Calculated properties

- the gas-phase dissociative electron attachment e⁻ + NiHBr → NiH⁻ + Br: CCSD(T)//ωB97X-D3(BJ) (remark: not checked against measurements; a ground state's spin is unsure) thermochemical threshold energy at 0 K 2.37 eV
- gaseous HfCpCl2⁻, singlet, anion of: dichloro(cyclopentadienyl)hafnium: ωB97X-D3(BJ) (remark: a ground state's spin is unsure) zero-point energy 2.301 eV
- reaction Ta(CH3O)5(g) + 4 [Al(N(CH3)2)3]2(g) → Al3Ta(s) + 5 Al(N(CH3)2)2(CH3O)(g) + 14 CH3NCH2(g) + 7 H2(g): ωB97M-V with measured sublimation enthalpies and rev-vdW-DF2's formation energy of the solid (remark: this method missed its lab check) reaction enthalpy at 298 K 26.58 eV
- structural model 2 of SiO2 on (001)-oriented Si, Si atom (bonded to 1 O at 1.65 Å and 3 Si at 2.32 to 2.39 Å; 1.7 Å from the defect's centre; 1.2 Å into the Si from the interface) at an O vacancy with added H (charge 0; spin moment 1 μB; 1.1 Å into the Si from the interface) in a stack: r2SCAN ΔSCF on HSE06 geometries (remark: atoms' shifts narrowly missed their lab check; one small model of the interface; the mean of any spin-split line; the passivant doesn't stay bonded at the defect; the frozen core made Si's shifts 12% too large in test molecules) core-level Si 2p binding-energy shift (relative to the same atom without the defect) -0.83 eV
- 2-atom Ru cluster on θ-TaN(0001) with a full layer of NH in the sites of the next N, unreacted on the surface: RPBE (remark: the same calculation in r2SCAN+rVV10 missed its lab check; rests on an intact structure that is metastable against reacting with the surface; an idealized termination; the flat form isn't level) energy of the heaped or upright form less the flat-lying form -0.77 eV
- o-ScRuSi: r2SCAN + spin-orbit coupling (remark: not checked against measurements) product ρλ of resistivity and mean free path (constant mean free path, along a) 25.1 ×10⁻¹⁶ Ω m², product ρλ of resistivity and mean free path (constant mean free path, along b) 9.90 ×10⁻¹⁶ Ω m², product ρλ of resistivity and mean free path (constant mean free path, along c) 13.7 ×10⁻¹⁶ Ω m², product ρλ of resistivity and mean free path (constant mean free path, averaged over directions) 14.0 ×10⁻¹⁶ Ω m²
- S at the Σ = 5 (210)[001] symmetric tilt grain boundary in bcc Mo, substituted for Mo, areal solute concentration 1.13 atoms/nm²: r2SCAN + Landauer transport (remark: this method missed its lab check on pure metals' clean boundaries; may not be converged) specific resistance added to the clean boundary's 0.019 fΩ m², specific resistance 0.964 fΩ m², mean electron reflection probability 53.9 %, Landauer conductance per area 0.5588 ×10¹⁵ S/m²
- the gas-phase reaction AlCl2(OMe) → AlCl2 + OMe: PBE0-D3(BJ) Al-O distance to the leaving ligand in the reactant 1.665 Å, total Wiberg-Mayer bond order to the leaving ligand 0.80, relaxed force constant of the bond that breaks 434 N/m, Bader charge on the leaving ligand in the reactant -0.83 e, electronic dissociation energy to unrelaxed fragments 460 kJ/mol
- amorphous InGaZnO4 of low density (4.75 g/cm³), 24 In atoms, defect-free, quenched sample 4: r2SCAN meta-GGA (remark: not checked against measurements; a learned potential made the glass) standard deviation over atoms of the initial-state In 1s shift 0.35 eV, lowest initial-state In 1s binding-energy shift (relative to their mean) -0.71 eV, highest initial-state In 1s binding-energy shift (relative to their mean) 0.71 eV
- F-covered monoclinic ZrO2(-111), 18.0 F atoms/nm², reaction Zr* + 4 F* + 2 H2(g) → Zr vacancy + ZrH2F2(g) + 2 HF(g) at a top Zr atom (originally bonded to already come out onto the surface, 6.4 Å from its site, and has 6 F), 1.33 nm² cell of a rebuilt version of the surface: rev-vdW-DF2//r2SCAN+rVV10 (remark: r2SCAN+rVV10 missed its lab check on which materials etch; the surface has many rebuilt forms, and lower ones may exist; the surface is metastable, as it has a lower form) overall reaction energy per atom removed 6.56 eV
- antiferrodistortive SrTiO3, V_{Sr} center, charge -1, spin 1/2, about C1 symmetry, nucleus: Sr with 12 O at 2.55 to 3.03 Å, 3.03 Å from the atom with the most spin: DD-PBE0 on HSE06 geometries (remark: this charge is never the stable one; some of the distortion may be the host's own) quadrupole coupling eQVzz/h of ⁸⁷Sr 5.13 MHz, net spin on the atom (in its Voronoi cell) -0.002 electrons
- the gas-phase reaction Sb(OH)3 → Sb(OH)2 + OH: a collision-limit estimate on r2SCAN-D4//PBE0-D3(BJ) (remark: not checked against measurements) log10 of an upper bound on the high-pressure rate constant in s⁻¹ (200 °C) -22.8, log10 of an upper bound on the high-pressure rate constant in s⁻¹ (300 °C) -15.7, log10 of an upper bound on the high-pressure rate constant in s⁻¹ (400 °C) -10.7
- the gas-phase abstraction SiH2(CH3)2 + OH → SiH2(CH2)(CH3) + H2O: r2SCAN-D4//ωB97X-D3(BJ) (remark: the same calculation in ωB97M-V missed its lab check on activation energies) activation enthalpy at 298 K (from separated reactants, doublet path) -22.3 kJ/mol
- Si(111):H with one H per top Si, etch step (*Si)3SiH + H2O(g) + H2O(g) → (*Si)3Si(OH) + H2(g) + H2O(g) (H2O replacing H, with a second H2O as the proton's relay), 1.15 nm² surface cell: transition-state theory on ωB97M-V//r2SCAN+rVV10 (remark: r2SCAN+rVV10 missed its lab check on barriers) log10 of the rate constant of crossing the barrier in s⁻¹ (from the adsorbed state, 25 °C) -12.6, log10 of the rate constant of crossing the barrier in s⁻¹ (from the adsorbed state, 250 °C) -3.0, log10 of the rate constant of crossing the barrier in s⁻¹ (from the adsorbed state, 600 °C) 1.9
- CHCC adsorbed on Ru(0001): rev-vdW-DF2 net Bader charge on the adsorbate -0.84 e, work function change on adsorption (one adsorbate per 1.02 nm²) -0.23 eV, highest harmonic wavenumber of the adsorbate 3044 cm-1
- bare Cu(111) vs. methylated amorphous SiO2 standing in for SiOCH, σ(Si-CH3) = 2.8 nm⁻², σ(OH) = 1.4 nm⁻², initial uptake of bis(ethylcyclopentadienyl)ruthenium after the inhibitor benzenethiol (100 Pa; a layer with a one-molecule gap in each cell wherever it stays), precursor partial pressure 10 Pa: transition-state theory on rev-vdW-DF2//r2SCAN+rVV10 (no better than guessing on published processes) (remark: this method missed its lab check on sticking probabilities; first steps on ideal surfaces, not a film's selectivity; one patch of a glass that a learned potential made; the limits are for a further step that takes 1 s or no time; the slab may have a lower form; this approach missed its lab check on selectivity; uptake on Cu(111) may be too high; uptake on SiOCH may be too high) lower limit of log10 of the uptake rate on Cu(111) over that on SiOCH (150 °C) -13.2, upper limit of log10 of the uptake rate on Cu(111) over that on SiOCH (150 °C) -10.2
- monoclinic HfO2 (P21/c), Mo on Hf's site: HSE06 hybrid DFT distance from the Mo atom to its nearest neighbour, O (charge +2) 1.82 Å, displacement of the Mo atom from the lattice site (charge +2) 0.06 Å, distance from the Mo atom to its nearest neighbour, O (charge +1) 1.88 Å, displacement of the Mo atom from the lattice site (charge +1) 0.07 Å, distance from the Mo atom to its nearest neighbour, O (charge 0) 2.01 Å, displacement of the Mo atom from the lattice site (charge 0) 0.04 Å
- hydrogen interstitial (H_i) in amorphous In-Zn oxide with In:Zn = 1:3, site-averaged: DD-PBE0 + transition-state theory with r2SCAN prefactors (remark: a learned potential made the glass; not checked against measurements) log10 of the lowest-barrier hop's rate per second (charge +1, the proton moves to another O, at 100 °C) 5.6, log10 of the lowest-barrier hop's rate per second (charge +1, the proton moves to another O, at 250 °C) 7.7, log10 of the lowest-barrier hop's rate per second (charge +1, the proton moves to another O, at 400 °C) 8.9
- the gas-phase insertion Ru(CH3)Cp(CO)2 + SiH2 → Ru(SiH2CH3)Cp(CO)2: ωB97X-D3(BJ) Ru-C distance (reacting bond in the first reactant) 2.12 Å, Ru-C Mayer bond order (reacting bond in the first reactant) 0.94, Hirshfeld charge on the Ru in the first reactant 0.33 e
- free pair of neutral helium and gallium atoms, spin treatment: unrestricted, state: lowest found: scalar-relativistic ωB97M-V (remark: unlike r2SCAN's) net number of unpaired spins (0.5 Å apart) 1
- the gas-phase abstraction Nb(CH3O)5 + H → Nb(CH3O)4(HCHO) + H2: r2SCAN-D4//ωB97X-D3(BJ) (remark: the same calculation in ωB97M-V missed its lab check on activation energies) activation enthalpy at 298 K (from separated reactants, doublet path) -10.6 kJ/mol
- SiH3–TiSi2(131) adsorption system (Strukturbericht C54 substrate, Si/Ti termination, Miller indices in the a < b < c setting): optB88-vdW//rev-vdW-DF2 (remark: the same calculation in rev-vdW-DF2 missed its lab check) formation energy (against SiH4(g) and H2(g)) -1.31 eV
- amorphous TiO2 with 4.1 OH/nm², reaction O-[C5H13O2Si]* + MoCl5 → O-MoCl4* + [C5H13O2Si]Cl* at a full inhibitor layer of trimethoxy(propyl)silane (bound by Si(nPr)(OMe)3 + H* → SiC5H13O2* + CH4O; 2.0 per nm²), less one molecule per cell,, 1.46 nm² supercell: HSE06-D3(BJ)//r2SCAN+rVV10 (remark: not checked against measurements; from a constrained structure, not a true saddle; one patch of a glass that a learned potential made; the true top may be higher) transition-state energy (relative to the separated reactants) -0.43 eV, activation barrier (from the adsorbed state) 1.16 eV
- the aqueous cleavage of the Zn-O bond of Zn(OH)(H2O)2-OIn(OH)2(H2O) (a cluster model of an oxide of In, Ga, Zn or Sn, such as IGZO or ITO) by H3PO4, 3 further explicit waters, etchant at 1 mol/L, a path on which the metal first binds the new group: ωB97M-V/SMD//B3LYP-D4 (remark: this method missed its lab check; includes the metal's uptake of water; the metal may hold too few waters; forms with a further bridge, which can be much lower, were left out) Gibbs energy of the reactant complex relative to the separated reactants (25 °C) -45.0 kJ/mol, Gibbs energy of the first transition state relative to the separated reactants (Zn-O forms, 25 °C) -40.7 kJ/mol, Gibbs energy of the intermediate relative to the separated reactants (with the bond whole and a new group other than water on the metal, 25 °C) -76.0 kJ/mol, Gibbs energy of the second transition state relative to the separated reactants (Zn-O breaks, 25 °C) -42.7 kJ/mol, Gibbs energy of the product complex relative to the separated reactants (25 °C) -57.0 kJ/mol
- the aqueous cleavage of the Si-N bond of Si(NHSiH3)2(NH2)-NH2 (a cluster model of silicon nitride) by acid hydrolysis with H3O⁺, 3 further explicit waters, etchant at 1 mol/L, associative path: r2SCAN-D4/SMD//B3LYP-D4 (remark: this method missed its lab check; the vibrations don't confirm a saddle; ωB97M-V's Si-N barriers are far below those from measured etch rates) Gibbs energy barrier at 25 °C (largest rise from the reactants or any minimum reached first) 25.4 kJ/mol, log10 of the Eyring rate per bond in s⁻¹ (25 °C, 1 mol/L of etchant) 8.4
- the gas-phase reaction Al(CH3)2F → Al(CH3)F + CH3: r2SCAN+rVV10//PBE0-D3(BJ) (remark: not checked against measurements) reaction enthalpy at 298 K 322.5 kJ/mol
- CH3 adsorbed on Si-terminated IrSi(011) (axes b < a < c): optB88-vdW//rev-vdW-DF2 (remark: the same calculation in rev-vdW-DF2 missed its lab check) adsorption energy (negative if bound) -2.66 eV, formation energy (against CH4(g) and H2(g)) -0.25 eV
- the gas-phase dissociative ionization e⁻ + SiCl(NHMe) → Si(NHMe) + Cl⁺ + 2 e⁻: r2SCAN-D4//ωB97X-D3(BJ) (remark: not checked against measurements) thermochemical threshold energy at 0 K 17.50 eV
- Pd adatom on freestanding pristine 1H-MoS2 monolayer, biaxially stretched by 6%, adatom at its binding site: r2SCAN+rVV10 (remark: this method missed its lab check) distance from the sheet's mid-plane 2.68 Å
- clean monoclinic ZrO2(-111) slab, surface Zr atom (bonded to 6 O, and to C of the adsorbate; 1.5 Å below the adsorbate-free surface's top heavy atom) beside intact adsorbed HfCp(NMe2)3, 0.75 nm⁻² coverage: HSE06 ΔSCF on r2SCAN+rVV10 geometries (remark: its lab check passed, but had no case like this; its calibration, in a metal, may not carry over; less sure for a transition metal in a compound) core-level Zr 3d5/2 binding energy (from the vacuum level of the adsorbate-free surface, calibrated to one measured line) 186.76 eV
- the gas-phase dissociative ionization e⁻ + GeMeBr3 → GeMeBr2⁺ + Br + 2 e⁻: CCSD(T)//ωB97X-D3(BJ) (remark: not checked against measurements) thermochemical threshold energy at 0 K 10.82 eV
- Ir (Fm-3m), A-type step on the (111) surface, unreconstructed, monatomic height: RPBE on rescaled PBEsol geometries (remark: the same calculation in r2SCAN+rVV10 missed its lab check) ratio of step energies (this one's per length to that of the B step (close-packed, with a triangular microfacet)) 1.16, step formation energy per length (extrapolated to an isolated step from terraces 6.3 to 13.3 Å wide) 213.7 meV/Å